DFT results

With r2SCAN, we obtain for O at an interstitial site in amorphous In-Ga-Zn oxide (In:Ga:Zn = 2:1:1 at. ratio) (peroxide dumbbell when relaxed at charge 0, O–In bonds of 2.25/2.34 Å at one end and 2.23/2.29/2.30 Å at the other) (remark: a learned potential made the glass; not checked against measurements, and a related check on crystals missed; a single hole may be bound too weakly; one site in one model; a lower form of another sort isn't counted) an effective correlation energy U of -0.59 eV. Calculations on near-interface N vacancy in Si4O5N2/Si(001) (layer: amorphous Si4O5N2, distance from interface 2: 1.0 Å, bonded atoms: 3 Si) with HISS (remark: one site in one model; the defect moves or rebonds away from this site; the same calculation in HSE06 missed its lab check) yield an effective correlation energy U (charge 0) of 0.99 eV. Calculations on N_O in amorphous In-Ga oxide (In:Ga = 2:1) (at the oxygen site bound to gallium at 1.85 and 1.87 Å and to indium at 2.30 Å before defect formation) with HSE06 (remark: a learned potential made the glass; not checked against measurements, and a related check on crystals missed; a single hole may be bound too weakly; one site in one model; may include the glass's own relaxation) yield an effective correlation energy U of 0.40 eV. Calculations on interstitial O atom in the vicinity of the a-HfO2/a-In3GaZn2O8 interface (2.8 Å from interface 1 in a-HfO2, coordinated by 3 Hf and 1 O in the +2 charge state and by 3 Hf in the -2 charge state) with TASK (remark: one site in one model; includes a wider rearrangement of the stack; the defect moves or rebonds away from this site; the same calculation in HSE06 missed its lab check) yield an effective correlation energy U (charge -1) of -0.35 eV. With HSE06 (relaxed in HSE06), we obtain for oxygen interstitial in a-InGaZnO4 (at a site where it rests at charge 0 as a peroxide ion, with O bonded to Zn at 2.05 Å, Ga at 2.07 Å, and O bonded to Ga at 1.95 Å, Zn at 2.10 Å, In at 2.28 Å) (remark: a learned potential made the glass; not checked against measurements, and a related check on crystals missed; one site in one model) an effective correlation energy U of -0.09 eV. Calculations on O at an interstitial site in amorphous In-Ga-Zn oxide (In:Ga:Zn = 10:1:1 at. ratio) (site relaxing to a peroxide at q = 0, first O: d(O–In) = 2.28, 2.28 Å, second O: d(O–Ga) = 1.92 Å, d(O–In) = 2.23, 2.60 Å) with DD-PBE0 (remark: a learned potential made the glass; not checked against measurements, and a related check on crystals missed; a single hole may be bound too weakly; one site in one model; includes a lasting rearrangement of the glass) yield an effective correlation energy U of -0.58 eV. Calculations on a peroxo defect of charge +2 arising from hole self-trapping in noncrystalline Ga-Zn oxide (Ga:Zn molar ratio 1:5) (within a few Å of an O site at E_V, initial d(O–Zn) = 1.89, 1.90, 1.92 Å) with DD-PBE0 (remark: a learned potential made the glass; not checked against measurements, and a related check on crystals missed; a single hole may be bound too weakly; one site in one model) yield an effective correlation energy U of -0.23 eV. Calculations on an interstitial O2 molecule in amorphous In-Zn oxide (In:Zn = 1:2) (at a site beside a void where it rests at charge 0 as a triplet O2 molecule, with O bonded to no metal, and O bonded to Zn at 2.34 Å, Zn at 2.44 Å) with HSE06 (remark: a learned potential made the glass; not checked against measurements, and a related check on crystals missed; one site in one model; includes a lasting rearrangement of the glass) yield an effective correlation energy U of 0.43 eV.